Calculations on Sr7Zr8Sb(BO3)16 [#1] with r2SCAN0 yield a theoretical band gap of 3.4 eV.
With DFT (r2SCAN), we obtain for LiCu3Si [#63] a theoretical band gap of 0.0 eV.